First-principles data

DFT-r2SCAN gives RuSiAsP (Pnma) a mass density of 5.93 g/cm^3 and an energy of cohesion of 4.68 eV/atom.

r2SCAN0 predicts that Ba7Ca16CuBr48 (Cm) has an E_f of -2.37 eV/atom.

DFT-r2SCAN gives Gd7TiTa8O32 (C2) a B0 of 144 GPa.

DFT-r2SCAN predicts that TiCoSi (Pnma) has a shear modulus μ of 106 GPa and a tensile modulus of 267 GPa.

GW (G₀W₀@r2SCAN) gives 2H-BaNiO3 (start: r²SCAN) a computed bandgap of 2.91 eV.

DFT-r2SCAN gives SrRuH8 (I4mm) a mass density of 3.45 g/cm^3, a decomposition energy (negative if stable) of 21 meV/atom and an energy of cohesion of 2.97 eV/atom.

DFT-r2SCAN gives a (10-11)-oriented surface of Ta4BeB7 (P6_3/mmc) a surface energy γ of 2.06 J m-2.

DFT-r2SCAN gives Sc37Si30S7 (C2/m) an E_f of -1.05 eV/atom.

r2SCAN with independent particles and G0W0's gap, where absorption reaches 1 per μm predicts that Sr6Ti4IrNbV12O48 (P-1) (gap: G0W0, wavelength: 589, thickness: 500) has a photon energy at α = 1 × 10⁴ cm⁻¹ of 2.47 eV.

DFT-r2SCAN predicts that GaCl3 (P2_1/c) has a conduction-band effective mass of 0.72 m_0.

r2SCAN+U predicts that NiMn2TiO6 (R-3) has a mass density of 5.09 g/cm^3 and a decomposition energy (negative if stable) of 40 meV/atom.

r2SCAN+rVV10 gives the (0001) surface of ThSnAsN (P-3m1) a surface energy γ of 0.28 J m-2.

DFT-r2SCAN predicts that EuGe39Se32S8 (P1) has a mean atomic volume of 25.1 Å3/atom.

DFT-r2SCAN predicts that a (011)-oriented surface of LaGa6 (Cmcm) has a surface energy γ of 0.76 J m-2.

GLLB-SC predicts that (H3O)2(N2O5)(NO3)2 (P-1) has a computed Eg,dir − Eg (GLLB-SC) of 0.05 eV.

DFT-r2SCAN gives Ba2Ni2GaP (Cmc21) a shear modulus μ of 22 GPa and a tensile modulus of 60 GPa.

r2SCAN+rVV10 predicts that a (123)-oriented surface of Cs2Cd3Te4 (Ibam) has a surface energy γ of 0.31 J m-2.

DFT-r2SCAN gives Ba3Hf2O6(O2) (C2/m) an EST (hole) of 1.09 eV and a STH level depth of 2.55 eV.

r2SCAN+rVV10 predicts that Cs2Sr3Ti4O11F2 (Amm2) has a computed bandgap of 2.25 eV.

the study of adsorption in HSE06+D4 (starting from r2SCAN+rVV10's structures) gives a (110)-oriented surface of Ba4AgGa5Se12 (P-4) an adsorption energy of hydrogen from HSE06 with the D4 dispersion correction of 0.94 eV.

DFT-r2SCAN predicts that NaMg2Zr2N (P-3m1) has a mean atomic volume of 21.0 Å3/atom.

r2SCAN+rVV10 gives Y2TeSe (P6_3/mmc) a computed bandgap of 0.00 eV.

DFT-r2SCAN gives gamma-MoC a mass density of 8.67 g/cm^3, an energy of cohesion of 6.78 eV/atom and a DOS at the Fermi level of 0.192 per eV per atom. When MoC (P-6m2) is measured, the density is 8.65 g/cm³ (γ, hexagonal).

the study of a defect (r2SCAN, against HSE06's band edges) predicts that an As dopant on a Se site in NaCaScSe3 (C2/m) has a defect formation energy at mid-gap under the most favorable growth conditions of 0.83 eV.

HSEsol predicts that GdIn12Al3F24 (Fmmm) has a computed bandgap of 3.42 eV.

vdW-DF-cx gives W2P (P4/nmm) an E_f of -0.18 eV/atom.

DFT-r2SCAN predicts that SrYTe2 (R-3m) has a surface energy γ of the lowest-energy face in its most stable termination of 0.39 J m-2.

DFT-PBEsol gives a (001)-oriented surface of PdZrTe (P4/nmm) a surface energy γ of 0.46 J m-2.

r2SCAN+U predicts that La2CoTiO6 (P21/c) has a mean atomic volume of 12.4 Å3/atom.

DFT-r2SCAN predicts that Sn2GeO6 (Pbcn) has a shear modulus μ of 104 GPa and a tensile modulus of 270 GPa.

DFT-r2SCAN predicts that Cu3As (P63/mmc) has an E_f of 0.06 eV/atom. Experimentally, Cu3As (phase not stated) has a formation enthalpy of -11.7 kJ/mol (298 K).

r2SCAN+rVV10 gives (H3O)8CuSn4Cl23·32H2O (P1) a mean atomic volume of 10.9 Å3/atom.